Task: estimate the r2SCAN result for Cs2Mo9Te10 in R-3.
Answer: volume 29.6 Å³/atom

Task: estimate the r²SCAN+rVV10 result for AgHg2InSe4 in Cm, #8.
Answer: shear modulus 12 GPa and Young's modulus 33 GPa